DFT results

compound & symmetry & theory & result \\
\hline
Ca$_3$MgGa$_2$ & P4/mmm & r2SCAN & ε$_2$ at 0.5 eV excluding the intraband (Drude) term 62; ε$_2$ at 0.75 eV excluding the intraband (Drude) term 50; ε$_2$ at 1 eV excluding the intraband (Drude) term 30; ε$_2$ at 1.25 eV excluding the intraband (Drude) term 18; ε$_2$ at 1.5 eV excluding the intraband (Drude) term 13; ε$_2$ at 2 eV excluding the intraband (Drude) term 11 \\
Ag$_5$Al$_6$ & C2/m & r2SCAN & ε$_2$ at 3 eV excluding the intraband (Drude) term 8.6; ε$_2$ at 5 eV excluding the intraband (Drude) term 3.1 \\
PtZnAl$_4$ & I4$_1$/amd & r2SCAN & ε$_2$ at 3 eV excluding the intraband (Drude) term 22; ε$_2$ at 5 eV excluding the intraband (Drude) term 5.2 \\
ordered MgIn$_{0.5}$Al$_{0.5}$ & I4/mmm & r2SCAN & ε$_2$ at 0.5 eV excluding the intraband (Drude) term 8.2; ε$_2$ at 0.75 eV excluding the intraband (Drude) term 8.7; ε$_2$ at 1 eV excluding the intraband (Drude) term 8.0; ε$_2$ at 1.25 eV excluding the intraband (Drude) term 17; ε$_2$ at 1.5 eV excluding the intraband (Drude) term 40; ε$_2$ at 2 eV excluding the intraband (Drude) term 32 \\
Cu2Al & P-3m1 & r2SCAN & ε$_2$ at 0.5 eV excluding the intraband (Drude) term 31; ε$_2$ at 0.75 eV excluding the intraband (Drude) term 15; ε$_2$ at 1 eV excluding the intraband (Drude) term 6.8; ε$_2$ at 1.25 eV excluding the intraband (Drude) term 3.6; ε$_2$ at 1.5 eV excluding the intraband (Drude) term 3.3; ε$_2$ at 2 eV excluding the intraband (Drude) term 9.3 \\
ordered Ba$_{0.5}$Ca$_{0.5}$MgIn$_2$ & R-3m & r2SCAN & ε$_2$ at 0.5 eV excluding the intraband (Drude) term 43; ε$_2$ at 0.75 eV excluding the intraband (Drude) term 41; ε$_2$ at 1 eV excluding the intraband (Drude) term 45; ε$_2$ at 1.25 eV excluding the intraband (Drude) term 45; ε$_2$ at 1.5 eV excluding the intraband (Drude) term 37; ε$_2$ at 2 eV excluding the intraband (Drude) term 27 \\
BaMg$_5$Sn$_2$ & Immm & r2SCAN & ε$_2$ at 0.5 eV excluding the intraband (Drude) term 21; ε$_2$ at 0.75 eV excluding the intraband (Drude) term 24; ε$_2$ at 1 eV excluding the intraband (Drude) term 28; ε$_2$ at 1.25 eV excluding the intraband (Drude) term 23; ε$_2$ at 1.5 eV excluding the intraband (Drude) term 27; ε$_2$ at 2 eV excluding the intraband (Drude) term 30 \\
CaAuIn & P-62m & r2SCAN & ε$_2$ at 0.5 eV excluding the intraband (Drude) term 61; ε$_2$ at 0.75 eV excluding the intraband (Drude) term 45; ε$_2$ at 1 eV excluding the intraband (Drude) term 36; ε$_2$ at 1.25 eV excluding the intraband (Drude) term 22; ε$_2$ at 1.5 eV excluding the intraband (Drude) term 22; ε$_2$ at 2 eV excluding the intraband (Drude) term 17 \\
Zr$_2$TcTl & P4/mmm & r2SCAN & ε$_2$ at 3 eV excluding the intraband (Drude) term 22; ε$_2$ at 5 eV excluding the intraband (Drude) term 12 \\
LiC$_{12}$ & P6/mmm & r2SCAN+rVV10 & ε$_2$ at 0.5 eV excluding the intraband (Drude) term 3.1; ε$_2$ at 0.75 eV excluding the intraband (Drude) term 0.97; ε$_2$ at 1 eV excluding the intraband (Drude) term 0.66; ε$_2$ at 1.25 eV excluding the intraband (Drude) term 1.0; ε$_2$ at 1.5 eV excluding the intraband (Drude) term 1.5; ε$_2$ at 2 eV excluding the intraband (Drude) term 1.8 \\
Hf$_3$NiSi$_3$ & C2/m & r2SCAN & ε$_2$ at 0.5 eV excluding the intraband (Drude) term 69; ε$_2$ at 0.75 eV excluding the intraband (Drude) term 41; ε$_2$ at 1 eV excluding the intraband (Drude) term 29; ε$_2$ at 1.25 eV excluding the intraband (Drude) term 25; ε$_2$ at 1.5 eV excluding the intraband (Drude) term 25; ε$_2$ at 2 eV excluding the intraband (Drude) term 19 \\
NiTh$_5$Se$_4$ & I4/m & r2SCAN+rVV10 & ε$_2$ at 0.5 eV excluding the intraband (Drude) term 66; ε$_2$ at 0.75 eV excluding the intraband (Drude) term 36; ε$_2$ at 1 eV excluding the intraband (Drude) term 34; ε$_2$ at 1.25 eV excluding the intraband (Drude) term 26; ε$_2$ at 1.5 eV excluding the intraband (Drude) term 18; ε$_2$ at 2 eV excluding the intraband (Drude) term 9.3 \\